When a Ga atom (bonded to 4 O; 2.38 Å from the defect) at interstitial H (charge -1; as a hydroxyl; nearest metals Ga at 2.4 Å, In at 2.7 Å, In at 2.7 Å, In at 2.9 Å and In at 3.1 Å) in amorphous In-Ga-Zn oxide (In:Ga:Zn = 4:1:1) is calculated with r²SCAN (remark: not checked against measurements; a learned potential made the glass; metals trap two of the electrons, and in HSE06 such forms are almost never as stable as charge +1; includes a lasting rearrangement of the glass; without the cell's charged background, about 0.2 eV higher per unit of positive charge; with the core hole its sign may differ), the initial-state gallium 1s core-electron binding energy minus its mean value in the film without defects is 0.36 eV and the change in the atom's initial-state Ga 1s binding energy on introducing the defect is 0.48 eV.

When vacancy-mediated migration of iron in OsAl in Pm-3m, no. 221 (substituting for Os, as a complex with a vacant Os site) is calculated with PBEsol on r2SCAN geometries (remark: not checked against measurements), the binding energy of the solute–vacancy pair (positive values mean binding) is 0.07 eV.

When Ga/P co-doped tetragonal Hf0.5Zr0.5O2 (P42/nmc) with 6.25% Ga and 6.25% P on the cation sites (stress-free, Hf14Zr14Ga2P2O64 SQS supercell, one configuration) is calculated with HSE (remark: the same calculation in r2SCAN+rVV10 missed its lab check; the tetragonal cell is distorted, and is tetragonal only on average), the average clamped static dielectric constant is 28.1, the ε_min^S (static, smallest principal value) is 20.2, the intermediate principal value of the clamped static dielectric tensor is 29.8 and the highest principal static relative permittivity at constant strain is 34.4.

We ran binary-encounter-Bethe (BEB) theory on G0W0 levels//ωB97X-D3(BJ) on gaseous MeCN (name: acetonitrile) (remark: not checked against measurements) and found that its total ionisation cross section σ_ion for 15 eV electrons is 0.414 Å², its total ionisation cross section σ_ion for 20 eV electrons is 1.66 Å², its total ionisation cross section σ_ion for 30 eV electrons is 3.74 Å², its total ionisation cross section σ_ion for 50 eV electrons is 5.63 Å², its total ionisation cross section σ_ion for 70 eV electrons is 6.13 Å² and its total ionisation cross section σ_ion for 100 eV electrons is 6.09 Å².

When Ge on La's site next to Ge on La's site in hexagonal La2O3 in P-3m1 (charge +1, spin 1/2, about C1 symmetry, nucleus: La with 7 O at 2.31 to 3.03 Å, 4.89 Å from the atom with the most spin) is calculated with DD-PBE0 on HSE06 geometries (remark: this charge is never the stable one; the isotropic part lacks core polarization), the ¹³⁹La isotropic hyperfine coupling constant is 13.4 MHz and the b(¹³⁹La) (A∥ = a_iso + 2b) is 2.43 MHz.

We ran harmonic transition-state theory on optB88-vdW//rev-vdW-DF2 on the decomposition of chemisorbed or physisorbed CH2N to surface-bound CH2 and N on Si/Ti-terminated Ti5Si3(0001) (remark: the same calculation in rev-vdW-DF2 missed its lab check on barriers; the program warned about an electronic state) and found that its log10(k_f/s⁻¹) at 200 °C is 3.3, its log10(k_f/s⁻¹) at 300 °C is 5.0 and its log10(k_f/s⁻¹) at 400 °C is 6.3.

We ran harmonic transition-state theory on optB88-vdW//rev-vdW-DF2 on the reaction Ni(dmap)2* → Ni(CH3N(CH3)CHCH(CH3)O)(dmap)* + H* on Ni/Si-terminated NiSi(111) precovered with 7.8 Ni per nm² (1.54 nm² cell, dmap: 1-dimethylamino-2-propoxide) (remark: the same calculation in rev-vdW-DF2 missed its lab check on clean surfaces' barriers; may be too fast, as any rise to the separated fragments isn't counted) and found that its log10(k_f/s⁻¹) at 200 °C is -3.7, its log10(k_f/s⁻¹) at 300 °C is -0.8, its log10(k_f/s⁻¹) at 400 °C is 1.2 and its common logarithm of the reaction probability per molecule striking the surface from the gas at 300 °C is 0.0.

When the aqueous oxidation of the Ge-Ge bond of GeH2(GeH3)-GeH3 (a cluster model of germanium) by Br2 (3 further explicit waters, etchant at 1 mol/L, one-step oxidation) is calculated with PBE0-D3(BJ)/SMD//B3LYP-D4 (remark: this method missed its lab check; the change with temperature is unreliable; ωB97M-V's barriers for Ge and SiGe are far above those from measured etch rates), the log10 of the per-bond transition state theory rate in s⁻¹ at 80 °C in 1 M etchant is 1.1.

When the dissociation of adsorbed Al(CH3) into adsorbed Al and CH3 on the Rh(100) surface is calculated with RPBE//rev-vdW-DF2, the E_TS − E_IS, with the adsorbed reactant as initial state is 0.97 eV.

We ran HISS on a magnesium-for-zirconium substitution (Mg_Zr) in monoclinic ZrO2 in P2_1/c, no. 14 (total spin moment of 0 μB in the 0 charge state and 1 μB in the -1 charge state) (remark: a lower electronic state was found; one charge is never the lowest (negative U); one vibration describes it poorly; from an extrapolated curve; such barriers missed their lab check, and real ones can be far lower) and found that its E_b,n (classical, CC diagram, q = 0 before capture) is 0.06 eV and its electron capture barrier from Marcus theory (initial charge state 0) is 0.00 eV.

When an In atom (bonded to 6 O; 2.87 Å from the defect) at interstitial H (charge -1; as a hydroxyl; nearest metals Ga at 2.4 Å, Ga at 2.5 Å, Ga at 2.6 Å, Ga at 2.6 Å and In at 2.8 Å) in amorphous In-Ga oxide (In:Ga = 1:2) is calculated with r²SCAN (remark: not checked against measurements; a learned potential made the glass; metals trap two of the electrons, and in HSE06 such forms are almost never as stable as charge +1; includes a lasting rearrangement of the glass; without the cell's charged background, about 0.2 eV higher per unit of positive charge; with the core hole its sign may differ), the initial-state indium 1s core-electron binding energy minus its mean value in the film without defects is 0.18 eV and the change in the atom's initial-state In 1s binding energy on introducing the defect is 0.01 eV.

When an extra Ga atom in amorphous Ga2O3 (charge +1, mean over cells' lowest sites) is calculated with r²SCAN (remark: a learned potential made the glass; charge or spin leaves the guest in some cells), the net atomic charge of Ga from Bader analysis is 1.49 e and the total spin magnetic moment is 0.0 Bohr magnetons.

We ran GGA-PBEsol on a perfect crystal of fcc Cu (pulled normal to (410) at 0 K with the lateral lattice held and no shear, in its smallest cell, which allows no slip) (remark: not checked against measurements) and found that its ideal strength in tension, taken as the highest normal stress is 26.0 GPa.

We ran LAK on r2SCAN geometries on a Zn atom (bonded to 4 O at 1.95 to 2.13 Å) in amorphous multicomponent oxide with In, Ga and Zn cations in a mole ratio of 3:2:1 (pristine, quenched model 8) (remark: such values missed their lab check; a learned potential made the glass) and found that its QCC C_Q for Zn-67 is 27.5 MHz.

We ran rev-vdW-DF2 on the band of the O-H stretch of OH bonded to Ge (one mode per cell) at the reacting site after the step H2O(g) → OH* + H* (at neighbouring atoms of two dimers in one row (bare Ge and bare Ge)) on clean 2×1-reconstructed Si(001) surface (2.4 nm² surface cell) (remark: the product may have lower forms) and found that its ω_harm is 3639 cm^-1.

We ran RPBE on silicon interfacial diffusion at the coincidence-lattice interface of Rh(111) against O-terminated SiO2 α-quartz (0001) (coincidence-site match of 13:4 surface cells, θ = 13.9°, SiO2 strain -1.5%, -1.5%) (remark: the same calculation in r2SCAN missed its lab check; an idealized interface; metastable, as the host can rebuild around the defect; may depend on the cell's width) and found that its silicon interstitial or interstitialcy migration barrier in the [-101] direction is 1.45 eV and its silicon interstitial or interstitialcy migration barrier in the [1-21] direction is 1.45 eV.

We ran HSE06 ΔSCF on r2SCAN+rVV10 geometries on a surface O atom (bonded to Si, and to Al of the adsorbate; accepting an H bond from O; 0.2 Å below the adsorbate-free surface's top heavy atom) beside the adsorbed product of the step O-H* + AlMe3 → O-AlMe2* + CH4 on α-quartz SiO2(0001) with a geminal silanol surface concentration of 9.7 × 10¹⁴ cm⁻² (coverage = 0.70/nm2) (remark: its lab check passed, but had no case like this; the product may have lower forms) and found that its BE(O 1s) relative to E_vac of the surface prior to adsorption (single-line experimental calibration) is 536.69 eV and its O 1s binding energy shift relative to the substrate peak is -1.29 eV.

When gaseous Se(SH) (name: (sulfanyl)selenium) is calculated with binary-encounter-Bethe (BEB) theory on G0W0 levels//ωB97X-D3(BJ) (remark: this method missed its lab check), the maximum total ionisation cross section by electron impact is 8.83 Å².

When Si2H6* dissociation to 2 SiH3* on Mo(110) pre-covered with 3.6 Br atoms/nm² (supercell area of 1.12 nm²) is calculated with optB88-vdW//rev-vdW-DF2 (remark: the same calculation in rev-vdW-DF2 missed its lab check on clean surfaces' barriers; the barrier may be far too high, as the path may not begin at the reactant's lowest pose; only an estimate, as no saddle converged), the transition-state level on the energy profile, with the gas-phase reactant as zero is -3.10 eV.

When Zr-O scission by HOAc (aqueous, ZrO2 modeled as the cluster Zr(OH)3-OZr(OH)3) (microsolvated by 3 extra waters, 1 mol/L etchant, metal binds the entering ligand first) is calculated with r2SCAN-D4/SMD//B3LYP-D4 (remark: this method missed its lab check; in ωB97M-V/SMD it lies below a neighboring minimum, so is no barrier from that side; includes the metal's uptake of water; the metal may hold too few waters; forms with a further bridge, which can be much lower, were left out), the relative Gibbs energy of TS2 (hydrogen transfer, 25 °C, separated reactants as zero) is -90.0 kJ/mol.

When inward diffusion of B at the Si/Ti-terminated C54-TiSi2(131) surface (axes a < b < c, 1.4 B atoms/nm², from its most stable site up to 2.15 Å deep to that 2.15 to 4.3 Å deep) is calculated with BEEF-vdW + harmonic transition-state theory on rescaled rev-vdW-DF2 geometries and vibrations (remark: not checked against measurements; the saddle leads to a state with a displaced host atom), the log₁₀(k/s⁻¹) at 200 °C is 0.0, the log₁₀(k/s⁻¹) at 300 °C is 2.3 and the log₁₀(k/s⁻¹) at 400 °C is 3.9.

When a hafnium-for-yttrium substitution (Hf_Y) in cubic Y2O3 (on Y bonded to 6 O at 2.28 Å on average, magnetization 1 μB per cell at charge 0 and 0 μB per cell at charge -1, not the lowest-energy form at charge 0) is calculated with HSE (remark: a lower electronic state was found; such values missed their lab check), the relaxation energy in charge state 0, from the equilibrium geometry of charge state -1 is 1.26 eV, the Huang–Rhys factor in charge state 0, starting from the geometry of charge state -1 is 43, the effective phonon frequency ħΩ for charge state 0 in the 0/-1 configuration coordinate diagram is 25 meV, the relaxation energy in charge state -1, from the equilibrium geometry of charge state 0 is 0.94 eV, the Huang–Rhys factor in charge state -1, starting from the geometry of charge state 0 is 38 and the effective phonon frequency ħΩ for charge state -1 in the 0/-1 configuration coordinate diagram is 19 meV.

We ran PBEsol on r2SCAN geometries on an extra P atom in amorphous W4N (relaxed from the largest voids, mean over sites) (remark: not checked against measurements; a learned potential made the glass) and found that its solution energy relative to bulk P is -0.97 eV.

We ran PBEsol ΔSCF on r2SCAN+rVV10 geometries on a Si atom (bonded to H and 3 Cl, and to Al of the surface) of intact adsorbed SiHCl3 on Al(111) (clean surface) (coverage = 0.91/nm2) (remark: not checked against measurements; partly dissociated, with a bond stretched by over 18%; at best metastable, as a reacted form is lower) and found that its vacuum-referenced Si 2p3/2 BE shift (WF of the adsorbate-free surface added) from Si coordinated to H and 3 Cl in SiHCl3 vapor is -4.35 eV.